Simulation summary

According to r2SCAN+rVV10, a shorted capacitor of tetragonal (P4mm) PbTiO3 (001) between Ir(001) electrodes (16 cation planes thick, ending in TiO2 below and PbO above, fcc Ir strained to fit the film, abrupt single-domain model, polarized away from the top interface) (remark: not checked against measurements) has a mid-film strain along the film normal, referenced to bulk with identical in-plane lattice constants of -2.3 % and a bulk value of the average out-of-plane cation–anion polar shift of 0.41 Å.